{"formula": "dissociation of adsorbed H2O2 into adsorbed OOH and H on CH2CHCH2-precovered Rh(111) (3.0 CH2CHCH2 per nm²)", "case": "supercell area of 1.01 nm²", "xc": "harmonic transition-state theory on optB88-vdW//rev-vdW-DF2", "remark": "the same calculation in rev-vdW-DF2 missed its lab check on clean surfaces' barriers; may be too fast, as any rise to the separated fragments isn't counted; a reactant or product has no intact minimum", "log10 of the forward rate constant in s⁻¹ (200 °C)": 9.2, "log10 of the forward rate constant in s⁻¹ (300 °C)": 9.8, "log10 of the forward rate constant in s⁻¹ (400 °C)": 10.2}
{"formula": "hydroxylated monoclinic HfO2(-111), with 2.3 terminal OH and 2.3 bridging OH per nm²", "case": "O atom (bonded to C, and to 2 Hf of the surface) of intact adsorbed Cr(CO)6, coverage 0.76 per nm²", "xc": "r2SCAN on r2SCAN+rVV10 geometries", "remark": "a bond of the surface opens; less sure, as electrons probably drifted into a level that the hole pulls down", "Bader charge of O (with the core hole, counting its charge) [e]": -0.78, "adsorbate's gain of Bader electrons with the core hole (which overstates the charge transfer)": 0.28}
{"formula": "Si", "sg": "Fd-3m", "case": "interstitial K at the perfect 60° dislocation, Burgers vector 1/2⟨110⟩, line along ⟨110⟩, glide plane (111), core structure: glide set, with a 5/7 ring and its core atoms paired along the line, one defect per 15.4 Å of line", "xc": "HSE06 on r2SCAN geometries", "remark": "not checked against measurements", "most stable charge state (at the core, Fermi level at mid-gap) [e]": 1, "most stable charge state (in the bulk, Fermi level at mid-gap) [e]": 1, "transition level above the bulk valence band (+1/-1, in the bulk) [eV]": 0.87}
{"formula": "the reaction Ru(EtCp)(dmpd)* + H* → Ru(dmpd)* + EtCpH* on Ru(10-11)", "case": "EtCpH: 1-ethylcyclopentadiene, dmpd: 2,4-dimethylpentadienyl", "xc": "RPBE//rev-vdW-DF2", "remark": "this method puts whole depositions too far uphill", "reaction energy (each species adsorbed separately) [eV]": -1.86}
{"formula": "(100)-oriented HfF4 surface", "case": "reaction Hf(NH2)3* + F* → Hf vacancy + HfF(NH2)3(g) at a top Hf atom (originally bonded to 6 F), 1.52 nm² supercell", "xc": "r2SCAN+rVV10", "remark": "not checked against measurements", "desorption energy of the etch product [eV]": 4.74}
{"formula": "tungstenite (tungsten disulphide)", "sg": "P63/mmc, No. 194", "case": "vacancy–C complex (Vac_S–C_S), 2H polytype, at the measured lattice, charge -1, Cs but nearly C3v symmetry, local vibrational mode: the 2nd highest of 3, mainly a stretch of W-C", "xc": "HSE06", "harmonic wavenumber [cm-1]": 774}
{"formula": "TiCl3 on Si/Ti-terminated Ti5Si3(0001)", "xc": "rev-vdW-DF2", "remark": "this method missed its lab check on binding energies; the program warned about an electronic state", "harmonic free energy of adsorption at 10 Pa (200 °C) [eV]": -2.94, "harmonic free energy of adsorption at 10 Pa (300 °C) [eV]": -2.66, "harmonic free energy of adsorption at 10 Pa (400 °C) [eV]": -2.39}
{"formula": "amorphous Si44O66 cell representing SiOₓ at x = 1.5", "case": "reaction Si-Si + HCl → Si-Cl + H-Si of one molecule with one Si-Si bond, local geometry of one site picked for a low-lying saddle point: 2.3 Å bond from the attacked Si (bound to 2 O, 2 Si) to the leaving Si (bound to 3 O, 1 Si, angles to the bond 107°, 108° and 116°)", "xc": "r2SCAN+rVV10", "remark": "not checked against measurements; the glass is a bond-switching model", "energy of the molecule beside the bond before it reacts (relative to the free gas and the empty glass) [eV]": -0.43}